DFT results

crystal & system & method & remark & ground-state intrinsic atomic orbital (IAO) charge on the zirconium atom [e] \\
\hline
amorphous ZrO2 on amorphous SiO2 & Zr atom (bonded to 7 O at 2.00 to 2.57 Å; 4.2 Å from the defect's centre; 2.9 Å into the amorphous ZrO2 from the interface) at interstitial H (charge -1; 3.1 Å into the amorphous ZrO2 from the interface) in a stack & HSE06 & one small model of the interface & 1.54 \\
a-ZrO2/a-Al2O3 stack & Zr atom (bonded to 6 O at 1.94 to 2.37 Å; 2.1 Å from the defect's centre; 0.4 Å into the amorphous ZrO2 from the interface) at an O vacancy (charge +2; 0.5 Å into the amorphous Al2O3 from the interface) in a stack & HSE06 & one small model of the interface; includes a wider rearrangement of the stack & 1.65 \\